Simulation summary

Within transition-state theory on rev-vdW-DF2//r2SCAN+rVV10 (no better than guessing on published processes), the initial uptake of bis(2,4-dimethylpentadienyl)ruthenium after the inhibitor acetic acid (100 Pa; a layer with a one-molecule gap in each cell wherever it stays) on bare Ru(0001) versus amorphous SiO2 with 4.1 OH per nm² (precursor at 10 Pa) (remark: this method missed its lab check on sticking probabilities; first steps on ideal surfaces, not a film's selectivity; one patch of a glass that a learned potential made; the slab has a lower form; this approach missed its lab check on selectivity; uptake on Ru(0001) is rough; uptake on SiO2 may be too low) is found to have a lg of the substrate-to-substrate uptake rate ratio, Ru(0001) divided by SiO2, T = 150 °C of -1.2.